First-principles data

- ferroelectric orthorhombic (Pca2_1) ZrO₂ with 6.25% uncompensated oxygen vacancies (per O site), stress-free, Zr32O60 cell, uniform polarization reversal with the polar and spacer layers swapping roles: r2SCAN+rVV10 (remark: not checked against measurements; an electronic state is unsure; a structure wasn't relaxed in its final electronic state; a structure has almost no gap, so the k-mesh may be too coarse) ΔE between final and initial polarization states, E_final − E_initial, with dopants kept on their original sites 32.6 meV per formula unit